Relaxed structures from a DFT study of Sn on In's site next to a vacancy of P in InP (F-43m)

They can include metastable forms, forms that only their symmetry keeps from distorting, and reference structures, such as a clean host or a free molecule. Many lattices were held, and may come from another functional. Learned potentials proposed many of the starting structures, and made any amorphous part.

A supercell with the defect (107 In, 107 P and 1 Sn atoms, charge +2), relaxed in r2SCAN:
215
Lattice="0 0 17.7201 0 17.7203 0 -17.7203 0 0" pbc="T T T"
In -11.83 5.892 -0.001
In -0.01 11.763 0.009
In -5.959 17.713 0.007
Sn -0.28 17.447 0.273
P -16.331 1.392 1.387
P -4.448 1.503 1.427
P -16.216 13.271 1.428
P -10.341 1.48 1.475
P -13.317 4.404 1.47
P -7.396 4.439 1.463
P -1.475 4.435 1.473
P -16.24 7.38 1.475
P -10.345 7.377 1.471
P -4.432 7.378 1.477
P -13.282 10.325 1.464
P -7.387 10.334 1.484
P -1.477 10.303 1.478
P -10.342 13.289 1.477
P -4.427 13.292 1.509
P -13.285 16.247 1.474
P -7.416 16.243 1.477
In -14.768 0.032 2.901
In -17.69 2.955 2.902
In -11.816 2.957 2.95
In -2.945 11.767 2.944
In -5.952 14.776 2.944
In -8.879 0.012 2.962
In -5.935 2.986 2.955
In -14.763 5.905 2.95
In -8.867 5.911 2.957
In -2.953 5.909 2.952
In -17.708 8.841 2.964
In -11.809 8.855 2.957
In -5.906 8.852 2.955
In -14.733 11.784 2.957
In -8.869 11.815 2.956
In -11.811 14.768 2.952
In -3.148 0.233 3.145
In -17.474 14.553 3.168
P -13.305 1.478 4.414
P -7.379 1.477 4.425
P -1.428 1.502 4.446
P -16.242 4.416 4.414
P -10.34 4.429 4.428
P -4.427 4.429 4.426
P -13.291 7.38 4.428
P -7.384 7.382 4.431
P -1.477 7.377 4.432
P -16.243 10.339 4.427
P -10.337 10.337 4.431
P -4.433 10.336 4.433
P -13.29 13.293 4.428
P -7.383 13.288 4.433
P -1.51 13.284 4.436
P -10.342 16.244 4.431
P -4.427 16.211 4.428
P -16.216 16.293 4.449
In -11.821 0.005 5.897
In -5.924 0.008 5.924
In -14.766 2.955 5.905
In -8.861 2.958 5.908
In -2.957 2.986 5.932
In -17.715 5.899 5.897
In -11.813 5.907 5.91
In -5.909 5.907 5.908
In -14.761 8.858 5.909
In -8.862 8.858 5.908
In -2.956 8.852 5.905
In -17.712 11.789 5.931
In -11.813 11.811 5.909
In -5.91 11.81 5.91
In -14.734 14.764 5.936
In -8.869 14.765 5.905
In -2.945 14.776 5.953
In -0.011 17.711 5.957
P -16.24 1.48 7.387
P -10.34 1.477 7.378
P -4.425 1.477 7.379
P -13.292 4.428 7.381
P -7.383 4.431 7.382
P -1.463 4.437 7.394
P -16.243 7.379 7.378
P -10.337 7.383 7.384
P -4.431 7.382 7.383
P -13.289 10.337 7.383
P -7.384 10.337 7.383
P -1.486 10.33 7.39
P -16.243 13.293 7.381
P -10.337 13.289 7.383
P -4.433 13.287 7.384
P -7.387 16.236 7.386
P -1.478 16.242 7.417
P -13.282 16.257 7.395
In -14.766 0.005 8.871
In -8.865 0.006 8.864
In -2.963 0.012 8.879
In -17.715 2.954 8.871
In -11.813 2.957 8.861
In -5.908 2.959 8.86
In -14.763 5.907 8.862
In -8.862 5.907 8.861
In -2.956 5.911 8.865
In -17.714 8.854 8.866
In -11.814 8.858 8.862
In -5.908 8.859 8.861
In -14.761 11.811 8.862
In -8.862 11.812 8.862
In -2.956 11.815 8.869
In -17.708 14.757 8.88
In -11.809 14.763 8.865
In -5.906 14.765 8.868
P -13.288 1.479 10.339
P -7.379 1.478 10.339
P -1.476 1.48 10.34
P -16.241 4.432 10.339
P -10.338 4.432 10.336
P -4.428 4.429 10.339
P -13.29 7.383 10.337
P -7.384 7.384 10.337
P -1.471 7.375 10.344
P -16.243 10.342 10.341
P -10.337 10.336 10.337
P -4.431 10.337 10.338
P -13.291 13.292 10.34
P -7.384 13.29 10.338
P -1.477 13.289 10.343
P -16.24 16.245 10.34
P -10.345 16.249 10.344
P -4.432 16.244 10.342
In -17.717 0.004 11.809
In -11.83 0.001 11.828
In -5.898 0.006 11.82
In -14.762 2.958 11.809
In -8.863 2.958 11.811
In -2.95 2.958 11.816
In -11.814 5.908 11.812
In -5.91 5.908 11.812
In 0.001 5.892 11.828
In -14.763 8.858 11.813
In -8.862 8.859 11.813
In -2.956 8.855 11.809
In -17.715 11.823 11.821
In -11.813 11.811 11.813
In -5.909 11.812 11.813
In -14.763 14.77 11.815
In -8.867 14.764 11.809
In -2.953 14.768 11.811
P -16.242 1.477 13.283
P -10.341 1.48 13.286
P -4.417 1.479 13.303
P -13.29 4.431 13.289
P -7.383 4.429 13.291
P -1.47 4.404 13.316
P -16.241 7.381 13.288
P -10.338 7.384 13.288
P -4.428 7.381 13.291
P -13.292 10.339 13.292
P -7.383 10.338 13.289
P -1.463 10.326 13.283
P -16.242 13.306 13.304
P -10.341 13.292 13.292
P -4.427 13.294 13.291
P -1.475 16.248 13.285
P -13.317 16.25 13.316
P -7.396 16.258 13.281
In -2.956 11.787 14.734
In -5.935 14.765 14.734
In -14.793 0.023 14.792
In -8.873 0.006 14.764
In -2.904 0.033 14.766
In -17.697 2.93 14.79
In -11.811 2.959 14.761
In -5.907 2.955 14.765
In -14.762 5.911 14.762
In -8.863 5.909 14.762
In -2.95 5.904 14.762
In -17.715 8.849 14.766
In -11.813 8.858 14.763
In -5.908 8.86 14.76
In -14.766 11.815 14.765
In -8.861 11.812 14.762
In -17.69 14.819 14.765
In -11.816 14.771 14.763
P -13.283 1.478 16.242
P -7.39 1.482 16.238
P -16.243 4.437 16.243
P -10.341 4.434 16.24
P -4.417 4.417 16.241
P -13.288 7.381 16.241
P -7.379 7.381 16.242
P -1.476 7.38 16.24
P -16.24 10.333 16.24
P -10.341 10.342 16.243
P -4.425 10.341 16.243
P -13.305 13.306 16.242
P -7.379 13.295 16.243
P -1.428 13.274 16.218
P -10.341 16.245 16.24
P -4.449 16.293 16.216
P -1.388 1.394 16.326
P -16.331 16.333 16.328
In -3.149 14.574 17.486
In -11.809 0.004 17.716
In -14.792 2.928 17.697
In -8.873 2.956 17.714
In -2.904 2.954 17.687
In -17.717 5.911 17.716
In -5.898 5.9 17.714
In -14.766 8.849 17.715
In -2.963 8.841 17.708
In -8.865 8.855 17.714
In -11.821 11.824 17.715
In -5.925 11.796 17.712
In -14.768 14.82 17.688
In -8.879 14.758 17.708
